Simulation summary

individual Al adatom at the Mg(0001) B-step with triangular microfacets | transition-state theory on RPBE with r2SCAN+rVV10's prefactor (remark: the same calculation in r2SCAN+rVV10 missed its lab check on barriers; the adatom is metastable, as it's lower once it enters or rearranges the surface) | hop-over (roll-over) step-descent rate per path at 25 °C 1.1e+07 s⁻¹ | hop-over (roll-over) step-descent rate per path at 100 °C 1.2e+08 s⁻¹ | hop-over (roll-over) step-descent rate per path at 250 °C 1.9e+09 s⁻¹ | hop-over (roll-over) step-descent rate per path at 400 °C 8.6e+09 s⁻¹
isolated Bi adatom at the A step of stepped Pt(111) (square microfacet) | transition-state theory on PBEsol (remark: the same calculation in r2SCAN+rVV10 missed its lab check on barriers) | hop-over (roll-over) step-descent rate per path at 25 °C 490 s⁻¹ | hop-over (roll-over) step-descent rate per path at 100 °C 39000 s⁻¹ | hop-over (roll-over) step-descent rate per path at 250 °C 5.8e+06 s⁻¹ | hop-over (roll-over) step-descent rate per path at 400 °C 9.3e+07 s⁻¹
a single Co adatom at an A step (with a square microfacet) of Ru(0001) | transition-state theory on PBEsol (remark: the same calculation in r2SCAN+rVV10 missed its lab check on barriers) | hop-over (roll-over) step-descent rate per path at 25 °C 1.2 s⁻¹ | hop-over (roll-over) step-descent rate per path at 100 °C 390 s⁻¹ | hop-over (roll-over) step-descent rate per path at 250 °C 280000 s⁻¹ | hop-over (roll-over) step-descent rate per path at 400 °C 1.1e+07 s⁻¹
isolated Mn adatom at the A step of stepped Re(0001) (square microfacet) | transition-state theory on PBEsol with r2SCAN+rVV10's prefactor (remark: the same calculation in r2SCAN+rVV10 missed its lab check on barriers; functionals disagree on its spin) | hop-over (roll-over) step-descent rate per path at 25 °C 170000 s⁻¹ | hop-over (roll-over) step-descent rate per path at 100 °C 4.1e+06 s⁻¹ | hop-over (roll-over) step-descent rate per path at 250 °C 1.5e+08 s⁻¹ | hop-over (roll-over) step-descent rate per path at 400 °C 1.1e+09 s⁻¹
single Mo adatom at a B step (with a triangular microfacet) of fcc Co(111) | transition-state theory on r2SCAN+rVV10 with RPBE's prefactor (remark: this method missed its lab check on barriers; the adatom is metastable, as it's lower once it enters or rearranges the surface; functionals disagree on its spin) | hop-over (roll-over) step-descent rate per path at 25 °C 140 s⁻¹ | hop-over (roll-over) step-descent rate per path at 100 °C 18000 s⁻¹ | hop-over (roll-over) step-descent rate per path at 250 °C 4.6e+06 s⁻¹ | hop-over (roll-over) step-descent rate per path at 400 °C 9.9e+07 s⁻¹
isolated Sb adatom at the A step of stepped Au(111) (square microfacet) | transition-state theory on r2SCAN+rVV10 (remark: this method missed its lab check on barriers) | hop-over (roll-over) step-descent rate per path at 25 °C 9000 s⁻¹ | hop-over (roll-over) step-descent rate per path at 100 °C 440000 s⁻¹ | hop-over (roll-over) step-descent rate per path at 250 °C 3.7e+07 s⁻¹ | hop-over (roll-over) step-descent rate per path at 400 °C 4.4e+08 s⁻¹
a single Al adatom at a B step (with a triangular microfacet) of Zn(0001) | transition-state theory on RPBE with r2SCAN+rVV10's prefactor (remark: the same calculation in r2SCAN+rVV10 missed its lab check on barriers; the adatom is metastable, as it's lower once it enters or rearranges the surface) | hop-over (roll-over) step-descent rate per path at 25 °C 17000 s⁻¹ | hop-over (roll-over) step-descent rate per path at 100 °C 800000 s⁻¹ | hop-over (roll-over) step-descent rate per path at 250 °C 6.4e+07 s⁻¹ | hop-over (roll-over) step-descent rate per path at 400 °C 7.3e+08 s⁻¹